Computed values

We ran optB86b-vdW on r2SCAN geometries on interstitial Al in VN (P-6m2) (remark: not checked against measurements; a structure wasn't relaxed in its final electronic state) and found that its Al defect formation energy (reference: elemental bulk Al) is 8.33 eV.

We ran RPBE on r2SCAN geometries on the nickel interstitial (Niᵢ) in TaSi₂ (tantalum disilicide) (P6₂22) (remark: not checked against measurements) and found that its Ni defect formation energy (reference: elemental bulk Ni) is 1.12 eV.

We ran optB86b-vdW on r2SCAN geometries on tantalum replacing aluminum (Ta_Al) in TiAl₃ (titanium trialuminide) (I4/mmm) (the lowest of the inequivalent sites, rich limits set by the pure elements or spontaneous vacancies, ignoring other compounds) (remark: not checked against measurements) and found that its dissolution energy of Ta from bulk Ta (Ti-rich) is 0.17 eV and its dissolution energy of Ta from bulk Ta (Al-rich) is 0.71 eV.

When an added Zn atom in a-Al₂O₃ (charge 0, mean over cells' lowest sites) is calculated with r2SCAN+rVV10 on r2SCAN geometries (remark: not checked against measurements; a learned potential made the glass), the formation energy in the Zn-rich limit (bulk Zn reference) is 1.74 eV and the formation energy with μ_Zn set to the energy of an isolated Zn atom is 0.05 eV.